Computed values

- ZrTiSnS6, neutral antisite Zr on the Sn sublattice in a sheet, supercell of 36 atoms: HSE06 ionization energy 7.0 eV
- AcFBrI in R3m, no. 160, sheet, thickness of 2 layers: TASK (remark: doubtful) ionization energy 7.0 eV
- Pb2CdO2Cl2 in C2/m, sheet, 1 layer: TM ionization energy 6.0 eV
- MgIn2Po4 (101) in I-42m, no. 121, film 17.1 angstroms in thickness: HISS ionization energy 5.6 eV
- InP (001) in P42/mnm, no. 136, film 10.4 angstroms in thickness: r²SCAN ionization energy 5.3 eV; vs measured: InP (F-43m): ionisation energy 5.7 eV (sum of gap and electron affinity)
- ZrSe3 in P21/m, no. 11, sheet, 1-layer-thick film: r²SCAN+D3(BJ) ionization energy 5.6 eV
- ZnAlSbTe in R3m, (11-20) surface, 8.7 Å film: WC ionization energy 5.1 eV
- ordered CdSe0.5Te0.5 (010) in Pmc21, no. 26, film 7.7 angstroms in thickness: HSE12s+SOC ionization energy 5.7 eV
- KBa2BiO5 in Immm, (100) surface, 8.6 Å film: PBEsol ionization energy 4.1 eV
- CuC4NH3I in P-1, no. 2, sheet, 1-layer-thick film: rev-vdW-DF2 ionization energy 4.5 eV
- B4PAs2Sb in Cm, (010) surface, 6.8 Å film: r²SCAN ionization energy 5.5 eV
- TlHfS2F (100) in P21/m, no. 11, film 15.0 angstroms in thickness: TM ionization energy 6.1 eV
- ordered In0.6Ga0.4As (100) in C2, no. 5, film 9.4 angstroms in thickness: r²SCAN+D3(BJ) (remark: doubtful: the cells may differ in a second way, such as a distortion that only some of them made, so their differences needn't come from the stated change) ionization energy 5.1 eV
- KVSe2 (11-20) in P63/mmc, no. 194, film 5.2 angstroms in thickness: WC (remark: doubtful: the cells may differ in a second way, such as a distortion that only some of them made, so their differences needn't come from the stated change) ionization energy 3.5 eV
- Cs2HOCl, (010) film, thickness: approx. 9 Å, indexing: ordered cell: r²SCAN ionization energy 4.7 eV
- CdO in Pm-3n, (111) surface, 3.6 Å film: r²SCAN+rVV10 ionization energy 6.1 eV
- CaV2O6 (001) in C2/c, no. 15, film 5.6 angstroms in thickness: HISS ionization energy 10.2 eV
- scheelite ScVO4 (001), film 13.2 angstroms in thickness: r²SCAN ionization energy 8.1 eV
- KAuCl2 (11-20) in P63/mmc, no. 194, film 5.0 angstroms in thickness: PBEsol ionization energy 6.6 eV
- ordered Ga0.4Al0.6P (100) in C2, no. 5, film 17.3 angstroms in thickness: r²SCAN ionization energy 5.4 eV
- Sb2Te3 in P-3m1, no. 164, sheet, 1-layer-thick film: r²SCAN+D4 ionization energy 5.1 eV
- K2UO4 (001) in I4/mmm, no. 139, film 6.6 angstroms in thickness: r²SCAN+D3(BJ)-ATM ionization energy 4.1 eV
- KRhTe2 (10-10) in P-3m1, no. 164, film 14.1 angstroms in thickness: HSE03+SOC ionization energy 3.9 eV
- K2AgVS4 (010) in Fddd, no. 70, film 6.4 angstroms in thickness: r²SCAN ionization energy 4.9 eV
- ordered Cd0.5Zn0.5S (010) in Pmc21, no. 26, film 20.6 angstroms in thickness: HISS ionization energy 6.8 eV
- Ba2Cu2O3, (100) film, roughly 13 angstroms thick, using the ordered phase's crystallographic axes, outermost barium atoms replaced by strontium: PBEsol ionization energy 3.8 eV
- NaCuZrTe3 in Pnma, (100) surface, 7.4 Å film: r²SCAN ionization energy 3.6 eV
- Pb4SnS3Se2 (010) in Cm, no. 8, film 8.4 angstroms in thickness: r²SCAN ionization energy 4.7 eV
- Ca2PbBr6, Se substituting for Br (next to 1 Ca and 2 Pb) in a sheet, on 1 of 18 sublattice sites: r²SCAN+rVV10 ionization energy 6.8 eV
- Ga2AlNAs2 (010) in Cm, no. 8, film 3.7 angstroms in thickness: vdW-DF ionization energy 5.5 eV
- Ba2AuN (11-20) in R-3m, no. 166, film 6.0 angstroms in thickness: WC ionization energy 2.2 eV
- KClF2 in R-3m, (11-20) surface, 8.6 Å film: r²SCAN+D3(BJ)-ATM ionization energy 6.8 eV